Computed values

Within HSE06@PBE, ordered Mg₀.₂₅Cd₀.₅Zn₀.₂₅S (P3m1, no. 156) (+1.6% [112̄0] uniaxial strain, lateral dimensions fixed) is found to have a theoretical band gap of 2.36 eV.
Within AM05, AuNiSn2 (P-6m2) (-2.4% biaxial strain in the (0001) plane) is found to have a density of states within about 0.2 eV of the Fermi level of 0.361 states/eV per atom, an energy relative to the unstrained cell of 11.18 meV/atom and a mean in-plane stress, positive in tension of -3.900 GPa.
Experiment gives ZnTe (F-43m) a static permittivity of 10.4 (zincblende). ZnTe (F-43m) was studied in PBE (remark: doubtful), where its static dielectric constant equals 12.1.
Within r2SCAN+rVV10, Pb2TiSnO6 (P4/mmm) (remark: doubtful) is found to have an electron effective mass of 0.79 electron masses.